Simulation summary

Formula, Space group, Theory, Result
orthorhombic Zr₆AuZn₅, Immm, DFT (r2SCAN), 44 component of the elastic stiffness tensor in Voigt notation 61.5 GPa; 55 component of the elastic stiffness tensor in Voigt notation 17.9 GPa; 66 component of the elastic stiffness tensor in Voigt notation 60.4 GPa
tetragonal La₂MgNi₃Ge₄, P-4m2, DFT (r2SCAN), imaginary part of the dielectric constant due to interband transitions at 3 eV 13; imaginary part of the dielectric constant due to interband transitions at 5 eV 9.8
cubic TaIrCuAl, F-43m, DFT (r2SCAN), Ta 5d electron count per atom (filled states) 4.1; Ta 5d-band center vs. VBM (occupied states) -3.18 eV; Ir 5d electron count per atom (filled states) 8.0; Ir 5d-band center vs. VBM (occupied states) -3.71 eV; Cu 3d electron count per atom (filled states) 9.7; Cu 3d-band center vs. VBM (occupied states) -3.36 eV
Pd2Pt3Sn2, C2/m, DFT (r2SCAN), cell volume per atom 17.6 A^3/atom